Crystal	Symmetry	Case	Method	Remark	Defect formation enthalpy ΔHf [eV]
Ta2RuFe3	P6_3/mmc	neutral Ru antisite on the Fe site (Ru_{Fe}), relative to the pure elements, supercell of 36 atoms	DFT-HSE06	doubtful: it includes the strain energy of another functional's geometry	-0.24